Task: estimate the r2SCAN+rVV10 result for PdSiTe4 (No. 12) (remark: metallic, and in good metals electrons carry most of the heat).
Answer: ratio of bulk to shear moduli (K/G) 1.93, speed of sound (longitudinal) 3.34 km/s, shear-wave speed cs 1.85 km/s, average acoustic velocity 2.06 km/s, Debye characteristic temperature 207 K and minimum lattice thermal conductivity 0.44 W/m·K

Q: What does r2SCAN+U give for the iron oxide Fe14O15 (No. 2)?
A: The ratio of bulk to shear moduli (K/G) is 2.52, the speed of sound (longitudinal) is 6.79 km/s, the shear-wave speed cs is 3.46 km/s, the average acoustic velocity is 3.88 km/s, the Debye characteristic temperature is 530 K and the minimum lattice thermal conductivity is 1.6 W/m·K.

Task: estimate the r²SCAN result for the zirconium titanium silver germanide ZrTiAg2Ge4 (No. 99) (remark: metallic, and in good metals electrons carry most of the heat).
Answer: ratio of bulk to shear moduli (K/G) 1.91, speed of sound (longitudinal) 5.02 km/s, shear-wave speed cs 2.79 km/s, average acoustic velocity 3.10 km/s, Debye characteristic temperature 357 K and minimum lattice thermal conductivity 0.88 W/m·K

Task: estimate the r²SCAN result for the lanthanum chromium aluminum germanide La3CrAl3Ge2 (No. 189) (remark: metallic, and in good metals electrons carry most of the heat).
Answer: ratio of bulk to shear moduli (K/G) 1.41, speed of sound (longitudinal) 4.96 km/s, shear-wave speed cs 3.00 km/s, average acoustic velocity 3.31 km/s, Debye characteristic temperature 348 K and minimum lattice thermal conductivity 0.76 W/m·K